{"formula": "tetragonal germanium(IV) oxide", "case": "technetium atom occupying a germanium lattice site, charge +2, spin 1/2, about D2h symmetry", "xc": "PBEsol on HSE06 geometries", "sum of Ge atomic spin populations [electrons]": 0.06, "sum of O atomic spin populations [electrons]": 0.21, "sum of Tc atomic spin populations [electrons]": 0.73}
{"formula": "zinc-blende SiGe", "sg": "F-43m", "case": "Zn on Si's site, an ordered alloy, charge -1, spin 1/2, about Cs symmetry", "xc": "HSE06", "remark": "probably depends on the cell's size", "sum of Ge atomic spin populations [electrons]": 0.58, "sum of Si atomic spin populations [electrons]": 0.33, "sum of Zn atomic spin populations [electrons]": 0.09}
{"formula": "cubic yttrium sesquioxide", "sg": "Ia3̄", "case": "germanium atom occupying an yttrium lattice site, q = 0, S = 1/2, 6-fold coordinated Y site with a mean O–Y distance of 2.28 Å, approximate C3 symmetry", "xc": "PBEsol on HSE06 geometries", "remark": "this charge is never the stable one", "sum of Ge atomic spin populations [electrons]": 0.41, "sum of O atomic spin populations [electrons]": 0.53, "sum of Y atomic spin populations [electrons]": 0.06}
{"formula": "hexagonal lanthanum sesquioxide", "sg": "P3̄m1", "case": "germanium–oxygen defect pair (Ge_La–Oᵢ), q = +2, S = 1/2, approximately C1 symmetry", "xc": "PBEsol on HSE06 geometries", "sum of Ge atomic spin populations [electrons]": 0.00, "sum of La atomic spin populations [electrons]": 0.01, "sum of O atomic spin populations [electrons]": 0.99}
{"formula": "Ge (germanium)", "case": "substitutional platinum, expt. lattice, charge state +1, total spin 1/2, point group ≈ C3v", "xc": "PBEsol on HSE06 geometries", "remark": "sensitive to the k-mesh", "sum of Ge atomic spin populations [electrons]": 0.80, "sum of Pt atomic spin populations [electrons]": 0.20}